[GAM] RuNi2Cu [R3m], (11-20) facet, 3.8 Å film: spin polarisation near the Fermi level = -56.98 %, largest spin moment on one atom = 1.678 μB
[HSE] Li3ClI2 [Imm2], neutral Ar_i, 30-atom cell: largest shift of a host atom = 1.724 Å